{"compound": "monoclinic W2Ge3", "space_group": "No. 12", "method": "PET-OMAD-S (machine-learned potential)", "lowest q = 0 optical phonon frequency ν_opt (minus sign if imaginary) [cm-1]": 67.17}